First-principles data

At the HSEsol level, cubic In$_3$GaSb$_4$ [#215] shows a high-frequency dielectric constant of 14.16, a min ω$_{opt}$(Γ) of 43 cm⁻¹ and a highest optical phonon frequency for q → 0 including the nonanalytic term of 212 cm⁻¹.